Q: What does r2SCAN with HSE06's shift give for amorphous Ge42As17Sb10Te31 (remark: a learned potential made the glass; this method failed a lab check: Tauc gap, between like materials)?
A: The calculated Tauc gap is 0.322 eV.

Task: estimate the r2SCAN with HSE06's shift result for non-crystalline Hf₁₉.₂Sc₁₇O₆₃.₈ (remark: a learned potential made the glass).
Answer: calculated Tauc gap 5.434 eV and refractive index at 633 nm 2.086